Computed values

orthorhombic CuSrBaO₃ in #47 (1/1 superlattice) was studied in DFT-PBEsol, where its mean atomic volume equals 15.5 Å3/atom. Within HSE06+D3(BJ), a freestanding sheet of InSb₂Se (bilayer, 0° twist, Sb atop In) is found to have a theoretical electronic band gap of 0.00 eV. Within DFT-PBEsol, In3GaTeSeS2 in Pm (3 + 3 superlattice) is found to have a mean atomic volume of 25.1 Å3/atom. rhombohedral AlGaO₂ in #166 was studied in DFT-r2SCAN, where its DOS within ~0.4 eV of EF equals 0.022 states/eV per atom. tetragonal PdNiSc₂ in #123 (1/1 superlattice) was studied in DFT-PBEsol, where its B0 equals 121 GPa. triclinic Cu₆PtNiIrCo in #1 (2/2 superlattice) was studied in DFT-r2SCAN (remark: doubtful: it includes the strain energy of another functional's geometry), where its E_form equals 0.00 eV per atom. tetragonal Ni₆PtMn in #123 (2/2 superlattice) was studied in DFT-PBEsol, where its mean atomic volume equals 11.2 Å3/atom. Zn2C in Fm-3m was studied in PET-OMat-S (machine-learned potential), where its mean atomic volume equals 11.9 Å3/atom. Within DFT-r2SCAN, monoclinic Y₂La₂PTeSe₂ in #10 (2/2 superlattice) is found to have an average nearest-neighbor distance around La (CN = 6) of 3.085 Å and an average nearest-neighbor distance around Y (CN = 6) of 2.952 Å. Within DFT-r2SCAN, orthorhombic CuAlPd₂ in #51 (2/2 superlattice) is found to have an average nearest-neighbor distance around Al (CN = 8) of 2.614 Å. Within DFT-r2SCAN, tetragonal PdNbTa in #125 (2/2 superlattice) is found to have an E_form of -0.09 eV per atom. monoclinic SnMg₂GeO₆ in #12 (1/1 superlattice) was studied in DFT-r2SCAN (remark: doubtful), where its hole effective mass (harmonic mean over directions) equals 1.947 m₀. orthorhombic AuLiS in #63 was studied in DFT-r2SCAN, where its E_form equals -0.78 eV per atom. monoclinic GaInPd₂ScLa in #10 (1/1 superlattice) was studied in DFT-r2SCAN, where its average nearest-neighbor distance around Ga (CN = 10) equals 2.962 Å and its average nearest-neighbor distance around In (CN = 10) equals 3.018 Å. In experiments on AgBr (Fm-3m), the electronic permittivity is 4.6 and the refractive index is 2.253 (bromargyrite (halite type), at 589 nm). Within DFT-PBEsol, rock-salt AgBr in Fm-3m is found to have an average electronic part of the relative permittivity of 6.502, a direction-averaged n(0) of 2.550 and a signed birefringence (nε − nω) of 0.000. In the lab, CdTiO3 (phase not stated) shows a formation enthalpy of -1231.8 kJ/mol (298 K). Within WC, CdTiO3 in R3c (remark: doubtful: it includes the strain energy of another functional's geometry) is found to have an E_form of -2.43 eV per atom. tetragonal InMg₂Rh₃ in #123 was studied in DFT-r2SCAN, where its E_form equals -0.53 eV per atom. Ir4Rh in I4/m was studied in PBEsol+SOC, where its DOS within ~0.4 eV of EF equals 1.040 states/eV per atom. Zn4SSe3 in I-42m was studied in DFT-HSE06, where its a equals 5.632 Å, its c lattice constant equals 11.26 Å, its calculated density equals 4.933 g/cm³, its mean nearest-neighbour distance equals 2.402 Å and its average nearest-neighbor distance around Zn (CN = 4) equals 2.439 Å. Within PBEsol+DMFT, RhSbS in P213 is found to have a largest paramagnetic-state d-shell local moment at long times of 0.000 μ_B and a largest instantaneous d-shell magnetic moment of 1.158 μ_B. Within r2SCAN+D3(BJ), trigonal MoWP₂Br₂ in #156 (remark: doubtful: the gap is so narrow that the bands may be crossed or inverted) is found to have a theoretical electronic band gap of 0.12 eV. VPt2Ga in P63/mmc was studied in mBEEF, where its theoretical electronic band gap equals 0.00 eV. ZrTiIr in Imma was studied in PBEsol+DMFT, where its largest paramagnetic-state d-shell local moment at long times equals 0.132 μ_B, its largest instantaneous d-shell magnetic moment equals 1.601 μ_B and its mass enhancement m*/m equals 1.082. Within PET-OMat-S (machine-learned potential), monoclinic NiCoPtIr₃ in #6 (1/1 superlattice) is found to have a G_Hill of 100.8 GPa, a Hill-averaged Young's modulus of 268.1 GPa, a Hill-averaged Poisson ratio of 0.330, a polycrystalline longitudinal elastic wave velocity vl of 4.713 km s⁻¹, a S-wave velocity of the polycrystalline material of 2.373 km s⁻¹ and a θD^el of 330.7 K. Within mTASK, orthorhombic Al₂InPSb₂ in #44 is found to have a hole effective mass (harmonic mean over directions) of 0.234 m₀. Within DFT-PBEsol, cubic InAlRh₂ in #225 (1/1 superlattice) is found to have a mean atomic volume of 14.8 Å3/atom. rhombohedral Cd₄SeTe₃ in #160 was studied in CAM-B3LYP, where its 589 nm reflectivity equals 16.84 %, its n at 589 nm equals 2.392, its extinction coefficient at 589 nm equals 0.000, its n at 193 nm equals 2.869 and its extinction coefficient at 193 nm equals 1.262. Within DFT-r2SCAN, TaZrInAl in P4mm is found to have an a of 2.992 Å, a c lattice constant of 8.548 Å, a calculated density of 8.983 g/cm³, a mean nearest-neighbour distance of 2.899 Å and an average nearest-neighbor distance around Al (CN = 12) of 2.921 Å. Within DFT-PBEsol, orthorhombic Y₂SiGe in #38 (1/1 superlattice) is found to have a DOS within ~0.4 eV of EF of 0.519 states/eV per atom. monoclinic TiMg₂GeO₆ in #12 (1/1 superlattice) was studied in DFT-r2SCAN, where its theoretical electronic band gap equals 2.67 eV. Within DFT (LDA), rhombohedral Ti₃Ta₃Ge₂ in #155 (1/1 superlattice) is found to have a DOS within ~0.4 eV of EF of 1.249 states/eV per atom. Sc2HfTiRu2Co2 in P4mm (1 + 1 superlattice) was studied in SevenNet-l3i5 (machine-learned potential), where its B0 equals 162 GPa.